Simulation summary

PBEsol run on sodium chromium oxide (C2/m) finished: formation energy = -1.96 eV/atom [expt.: NaCrO2 (R-3m): formation enthalpy -875.3 kJ/mol (298 K)]
PBEsol run on ScMnCl5 (C2/c), 90° spiral magnetic order finished: magnetic moment = 0.00 μB/atom
PET-OMat-S (machine-learned potential) run on NbCo4Al5 (P4/mmm) (remark: without LO-TO splitting) finished: highest zone-center phonon = 391 cm-1
LDA run on FeWS2Se2 (C2/m), on the lattice of SnWS2Se2 finished: density of states within about 0.2 eV of the Fermi level = 0.961 states/eV per atom, largest spin moment on one atom = 2.712 μB
PET-OMAD-S (machine-learned potential) run on CaMg2S3 (C2/c) finished: shear modulus (Hill average) = 45.66 GPa, Young's modulus (Hill average) = 112.1 GPa, highest zone-centre vibration of the computed cell = 324.4 cm⁻¹, energy relative to the Immm order = -1.169 meV/atom, Poisson's ratio (Hill average) = 0.227, longitudinal speed of sound in a polycrystal = 6.939 km/s
PBEsol+DMFT run on Sr2CoGe (R3m), fixed Sr2IrGe cell finished: largest lasting moment of a d shell in the paramagnet = 0.422 μB, largest instantaneous moment of a d shell = 1.436 μB, mass enhancement of the quasiparticles = 1.415
HSE06 run on YSn3N4 (P63/mmc) finished: theoretical band gap = 0.00 eV
PBEsol run on rhombohedral Lu6MoO12 (remark: doubtful) finished: electron effective mass = 2.46 m_e
PET-MAD-S 1.6+D3(BJ) (machine-learned potential) run on C4F6 (R-3m) finished: volume = 13.2 Å³/atom
PET-OMat-S (machine-learned potential) run on Ru5CoNi (R3m) finished: elastic constant C44 = 120.4 GPa, Poisson's ratio (Hill average) = 0.267, longitudinal speed of sound in a polycrystal = 6.235 km/s, transverse speed of sound in a polycrystal = 3.517 km/s, elastic Debye temperature = 493.6 K
PBEsol run on NiAu2CuIn2 (P3m1) finished: lattice constant a = 4.486 Å, lattice constant c = 5.585 Å, density = 12.73 g/cm³, mean distance to the nearest neighbour = 2.639 Å
rev-vdW-DF2 run on stannous oxalate (C2/c), (001) in-plane biaxial strain of -1.5%, no out-of-plane cell relaxation (remark: doubtful) finished: hole mass (harmonic mean over directions) = 1.377 m_e